Computed values

[r²SCAN] Sc6VB8N3 (space group P-3m1), spin-orbit: if heavy: phonon-limited resistivity at 300 K along the best direction in r2SCAN, with any correction for spin-orbit coupling = 14.03 μΩ cm, ratio of the highest to the lowest resistivity by direction in r2SCAN, with any correction for spin-orbit coupling = 11.04, phonon-limited resistivity at 77 K by Ziman's formula in r2SCAN, with any correction for spin-orbit coupling = 0.56 μΩ cm, rise of the phonon-limited resistivity with temperature at 300 K = 0.551 % per K, Drude lifetime of the electrons at 300 K in r2SCAN, with any correction for spin-orbit coupling = 30.4 fs, plasma energy in r2SCAN, with any correction for spin-orbit coupling = 2.83 eV
[r2SCAN+U] K5CuO2(O2) (space group Cc): energy above competing phases = 52 meV/atom